DFT results

| formula | system | functional | remark | result |
|---|---|---|---|---|
| Fm-3m Co2MnSi(110) on Fm-3m K2Se(110) | - | r2SCAN+rVV10 with HSE06 band edges | this method failed a lab check: a barrier's change between two metals on one substrate | electron barrier 0.85 eV; hole barrier 2.11 eV |
| P-3m1 Sc<sub>2</sub>C (0001)/P6<sub>3</sub>mc ZnO (0001)A stack | - | r2SCAN+rVV10 with HSE06 band edges | this method failed a lab check: a barrier's change between two metals on one substrate | electron barrier 0.81 eV; hole barrier 1.71 eV |
| Fm-3m Rh (100) on a Pm-3m Ti<sub>3</sub>InN (100) substrate | - | r2SCAN+rVV10 | - | work of separation 5.27 J/m²; shortest distance across 2.10 Å; contact potential 1.54 eV |
| TiB<sub>2</sub>/SiGe (110) | - | DFT (r2SCAN) | - | interface energy 2.06 J/m² |
| NaI (100) (Fm-3m)/Cu2ZnGeS4 (001) (I-42m) heterojunction | - | r2SCAN+rVV10 with HSE06 band edges | - | valence offset (film less substrate) -1.28 eV; conduction offset (film less substrate) 1.53 eV |
| Pm-3m SrTl (100) on a Pnma LaYO<sub>3</sub> (100) substrate | - | r2SCAN+rVV10 | this method failed a lab check: work of separation | work of separation 0.86 J/m² |
| P-3m1 TiTe<sub>2</sub> (0001)/P2<sub>1</sub>/c Bi<sub>2</sub>O<sub>3</sub> (11-1) stack | - | r2SCAN+rVV10 with HSE06 band edges | this method failed a lab check: a barrier's change between two metals on one substrate | hole barrier 0.87 eV |
| Ba(110) on ThO2(111) (fluorite structure) | - | r2SCAN+rVV10 | this method failed a lab check: a work of adhesion's change between two substrates | work of separation 0.61 J/m²; work of adhesion (at most twice the metal's surface energy) 0.61 J/m²; contact angle 58 degrees |
| Fm-3m LaSb (100) on a P-4m2 HgCdTe<sub>2</sub> (001) [zincblende (100)] substrate | - | r2SCAN+rVV10 | - | shortest distance across 3.16 Å; interface dipole -0.75 eV |
| I4/mmm Gd<sub>2</sub>BiO<sub>2</sub> (101) on a C2/m Ni<sub>3</sub>Sn<sub>4</sub> (20-1) substrate | - | r2SCAN+rVV10 | - | work of separation 1.81 J/m²; shortest distance across 2.15 Å; contact potential -0.49 eV |
| Pbcn V<sub>2</sub>C (010)/Cmc2<sub>1</sub> Si<sub>2</sub>N<sub>2</sub>O (010) stack | - | r2SCAN+rVV10 with HSE06 band edges | this method failed a lab check: a barrier's change between two metals on one substrate | electron barrier 3.08 eV; hole barrier 3.57 eV |
| a-HfSiO<sub>4</sub>–crystalline Mo<sub>3</sub>Ta interface, interfacial oxygen 4.5 nm⁻² | - | r2SCAN with HSE06 band edges | a learned potential made the glass; doubtful | hole barrier 4.142 eV |
| amorphous SiO<sub>2</sub>/largely crystalline HfO<sub>2</sub> with a mixed oxide layer of 75% Ga and 25% Sc | - | r2SCAN with HSE06's opening | a learned potential made the glass | theoretical slab gap 4.977 eV |
| I4/m Nb<sub>4</sub>N<sub>5</sub> (100) on a P-4m2 InGaSb<sub>2</sub> (001) [zincblende (100)] substrate | - | r2SCAN+rVV10 | this method failed a lab check: work of separation | work of separation 1.30 J/m² |
| Sb substituting for As at the Al(001)/GaAs(001) interface, As-terminated | 1.56×10¹⁴ cm⁻² | hybrid DFT (HSE06) | an idealized interface; the same calculation in r2SCAN failed its lab check on Si and Ge | segregation energy (from the interior of GaAs) -0.07 eV; shift of the electron barrier (doped less clean) 0.00 eV |
| a-Al<sub>2</sub>O<sub>3</sub>–largely disordered Sr<sub>3</sub>Ni interface | - | r2SCAN with HSE06 band edges | a learned potential made the glass; doubtful | hole barrier 5.563 eV |
| Ge/In0.3125Ga0.6875As on Ge(110) | - | HSE06+SOC | - | hole barrier from the first layer into the second 0.393 eV; theoretical first layer's gap 0.716 eV; theoretical second layer's gap 0.903 eV |
| Pnma GeSe (100)/Cmc2<sub>1</sub> Si<sub>2</sub>N<sub>2</sub>O (110) stack | - | r2SCAN+rVV10 with HSE06 band edges | - | valence offset (film less substrate) 2.24 eV; conduction offset (film less substrate) -3.08 eV |
| PtSi/Si (001), with segregated Bi | - | r2SCAN with HSE06 band edges | this method failed its lab check | electron barrier 0.65 eV; hole barrier 0.47 eV |
| Fd-3m YRh<sub>2</sub> (110) on an Ibam Ba<sub>2</sub>ZnBi<sub>2</sub> (011) substrate | - | r2SCAN+rVV10 | this method failed a lab check: work of separation | work of separation 1.99 J/m² |
| crystalline V3TiN4 on amorphous HfO2 with 7 O/nm² between them | - | DFT (r2SCAN) | a learned potential made the glass | work function of the parted electrode 5.677 eV |
| vertical MoSe<sub>2</sub>/PtSe<sub>2</sub> heterostructure of monolayers | - | r2SCAN+rVV10 | - | binding energy 15.98 meV/Å²; spacing 3.498 Å; interface dipole -0.058 eV |
| Fm-3m ThGe (100) on a P6<sub>3</sub>mc CdS (10-10) substrate | - | r2SCAN+rVV10 | - | shortest distance across 2.65 Å; interface dipole -0.83 eV |
| TaGe<sub>2</sub>/diamond (111) | - | DFT (r2SCAN) | - | interface energy 3.22 J/m² |
| monolayer WSi2N4 on TiN(100) | - | r2SCAN+rVV10 | - | unrelaxed work of separation 0.466 J/m²; spacing 3.114 Å; work function of the contact 2.814 eV; change of vacuum level on adding the sheet 0.093 eV |
| R-3m PtCoO<sub>2</sub> (0001)/Fm-3m CdO (100) stack | - | r2SCAN+rVV10 with HSE06 band edges | this method failed a lab check: a barrier's change between two metals on one substrate | electron barrier -1.23 eV; hole barrier 2.11 eV |
| Fd-3m ZrMo<sub>2</sub> (111)/R3m ZrCl<sub>2</sub> (0001) stack | - | r2SCAN+rVV10 with HSE06 band edges | this method failed a lab check: a barrier's change between two metals on one substrate | electron barrier 0.54 eV; hole barrier 0.83 eV |
| Pnma FeB(110) on P21/c ZrO2(111) | - | r2SCAN+rVV10 | this method failed a lab check: work of separation | work of separation 1.37 J/m² |
| HfB2 on 4H-SiC(0001) | - | r2SCAN with HSE06 band edges | this method failed its lab check | electron barrier 0.96 eV; hole barrier 2.17 eV |
| Pb0.5Ca0.5HfO3/LaScO3 interface, (001) orientation, at the in-plane lattice constant of Pb0.5Ca0.5HfO3 | - | a dielectric-dependent hybrid+SOC | - | hole barrier from the first layer into the second 1.027 eV; theoretical first layer's gap 4.387 eV; theoretical second layer's gap 6.171 eV |
| Fd-3m ZnGa<sub>2</sub>O<sub>4</sub> (110) on a F-43m AlAs (110) substrate | - | r2SCAN+rVV10 | - | work of separation 1.88 J/m²; shortest distance across 1.79 Å; interface dipole -0.15 eV |
| P4<sub>2</sub>/mnm Ti<sub>2</sub>N (210) on a Fm-3m ThP (100) substrate | - | r2SCAN+rVV10 | - | work of separation 2.36 J/m²; shortest distance across 2.50 Å; contact potential 1.11 eV |